[DFT-PBE] Mg3FeB8 (magnesium iron boride) (Cmmm): electronic density of states near the Fermi level (within about 0.4 eV) = 0.311 states/eV per atom, DOS spin polarization near EF = -3.97 %, max. atomic spin moment ms = 1.477 μ_B
[DFT-PBEsol] CoTiF6 (cobalt titanium fluoride) (Fm-3m), V_F^0 center, 32-atom supercell (remark: not the ground state): electronic density of states near the Fermi level (within about 0.4 eV) = 0.447 states/eV per atom, DOS spin polarization near EF = -99.76 %, net magnetic moment of the simulation cell (spin only) = 11 μ_B, max. atomic spin moment ms = 2.504 μ_B
[DFT-r2SCAN] ZrVP (zirconium vanadium phosphide) (Pnma), v_V^0 center, 24-atom supercell: electronic density of states near the Fermi level (within about 0.4 eV) = 0.483 states/eV per atom
[DFT-r2SCAN] Si3C2Sn (Cm) (remark: doubtful): electronic density of states near the Fermi level (within about 0.4 eV) = 0.084 states/eV per atom
[r2SCAN+SOC] Hf2V2GeSi (P4mm), Si_Ge^0 center, 24-atom supercell: electronic density of states near the Fermi level (within about 0.4 eV) = 0.426 states/eV per atom
[DFT (LDA)] TaWSe4 (tantalum tungsten selenide) (C2/m) (remark: doubtful): electronic density of states near the Fermi level (within about 0.4 eV) = 0.455 states/eV per atom
[DFT-PBE] Mn3Co3AsSb2 (P-62m): electronic density of states near the Fermi level (within about 0.4 eV) = 0.784 states/eV per atom, DOS spin polarization near EF = -47.68 %, max. atomic spin moment ms = 3.029 μ_B
[DFT-PBE] fcc Ru, Al_Ru center, 1 out of 27: electronic density of states near the Fermi level (within about 0.4 eV) = 1.075 states/eV per atom
[WC] InGa2SbBi2 (P3m1), Pb_Ga center (next to 4 Bi), 1 out of 8: electronic density of states near the Fermi level (within about 0.4 eV) = 0.162 states/eV per atom
[rev-vdW-DF2] ZrSeTe (P-6m2) (remark: doubtful: the average over energy may be far from the value at the Fermi level itself, and can even change the other way): electronic density of states near the Fermi level (within about 0.4 eV) = 0.490 states/eV per atom
[DFT-r2SCAN] ZrMoN2 (zirconium molybdenum nitride) (P-6m2), C_N center, 1 out of 18: electronic density of states near the Fermi level (within about 0.4 eV) = 0.425 states/eV per atom
[DFT-PBE] TaNbCN (Pmm2): electronic density of states near the Fermi level (within about 0.4 eV) = 0.529 states/eV per atom
[DFT-PBEsol] WMoTe4 (tungsten molybdenum telluride) (P21/m): electronic density of states near the Fermi level (within about 0.4 eV) = 0.327 states/eV per atom
[DFT-r2SCAN] MnCoP (manganese cobalt phosphide) (Pnma): electronic density of states near the Fermi level (within about 0.4 eV) = 0.311 states/eV per atom, DOS spin polarization near EF = -27.25 %, max. atomic spin moment ms = 2.967 μ_B
[optB88-vdW] Ta2WMoS8 (tantalum tungsten molybdenum sulfide) (Pmm2), V_Ta^0 center (site 1 of 2), 24-atom supercell: electronic density of states near the Fermi level (within about 0.4 eV) = 0.486 states/eV per atom
[DFT (LDA)] phi-AgIn2 (I4/mcm), neutral N interstitial, 24-atom cell: electronic density of states near the Fermi level (within about 0.4 eV) = 0.397 states/eV per atom
[DFT (LDA)] Co-Cu compound Co7Cu3 (Amm2), Ni_Co center (site 6 of 7), 14.3% Ni substitution: electronic density of states near the Fermi level (within about 0.4 eV) = 1.029 states/eV per atom, DOS spin polarization near EF = -49.41 %, net magnetic moment of the simulation cell (spin only) = 9.523 μ_B, max. atomic spin moment ms = 1.532 μ_B
[GFN1-xTB (tight binding)] TaSi5C6 (P3m1) (remark: doubtful: the average over energy may be far from the value at the Fermi level itself, and can even change the other way): electronic density of states near the Fermi level (within about 0.4 eV) = 0.228 states/eV per atom
[r2SCAN+rVV10] beta-MnO2, F_i^0 center, 24-atom supercell: electronic density of states near the Fermi level (within about 0.4 eV) = 0.150 states/eV per atom, net magnetic moment of the simulation cell (spin only) = 0.037 μ_B, max. atomic spin moment ms = 2.422 μ_B
[DFT-PBE] GaAlNAs (P3m1), Al_Ga^0 center, 36-atom supercell: electronic density of states near the Fermi level (within about 0.4 eV) = 0.105 states/eV per atom
[DFT-PBE] C15 HfZn2, Ta_Hf center, 25% Ta substitution (remark: doubtful): electronic density of states near the Fermi level (within about 0.4 eV) = 0.829 states/eV per atom
[DFT-r2SCAN] SnGe (tin germanide) (I-4m2), (001) biaxial strain, ε∥ = +1.5%: electronic density of states near the Fermi level (within about 0.4 eV) = 0.041 states/eV per atom
[DFT (LDA)] VNbC2 (vanadium niobium carbide) (P-6m2), v_Nb^0 center, 36-atom supercell: electronic density of states near the Fermi level (within about 0.4 eV) = 0.685 states/eV per atom
[r2SCAN+D3(BJ)-ATM] A15 Mo3Os, V_Mo^0 center, 32-atom supercell: electronic density of states near the Fermi level (within about 0.4 eV) = 0.883 states/eV per atom
[DFT-PBE] W3Mo5N8 (tungsten molybdenum nitride) (Cm), W_Mo^0 center (site 3 of 3), 32-atom supercell: electronic density of states near the Fermi level (within about 0.4 eV) = 0.400 states/eV per atom
[WC] 6R-CaSi2, Ti_Ca center, 1 out of 8: electronic density of states near the Fermi level (within about 0.4 eV) = 0.281 states/eV per atom, DOS spin polarization near EF = 20.47 %, net magnetic moment of the simulation cell (spin only) = 1.346 μ_B, max. atomic spin moment ms = 1.004 μ_B
[DFT-r2SCAN] monoclinic BaBiO3 (C2/m): electronic density of states near the Fermi level (within about 0.4 eV) = 0.032 states/eV per atom
[DFT-PBEsol] Li2Mg2BiAs (lithium magnesium bismuth arsenide) (Pmm2): electronic density of states near the Fermi level (within about 0.4 eV) = 0.135 states/eV per atom
[DFT-PBE] Y-Rh compound YRh2 (Fd-3m), V_Rh^0 center, 24-atom supercell: electronic density of states near the Fermi level (within about 0.4 eV) = 0.731 states/eV per atom
[r2SCAN+rVV10] C40 NbGe2: electronic density of states near the Fermi level (within about 0.4 eV) = 0.336 states/eV per atom
[DFT-PBEsol] NbW3TeS3Se4, 2D slab: electronic density of states near the Fermi level (within about 0.4 eV) = 0.507 states/eV per atom, alloy formation energy referenced to the corresponding NbW3S4Se4 and NbW3Te4Se4 sheets = 9.257 meV per atom
[DFT-PBE] Mo6InAs (molybdenum indium arsenide) (Pm-3): electronic density of states near the Fermi level (within about 0.4 eV) = 0.524 states/eV per atom